Simulation summary

## CaMgYZn, (110)-oriented slab, thickness ≈ 10 Å, Li substituted for the outermost Ca
optB88-vdW results
work function: 2.75 eV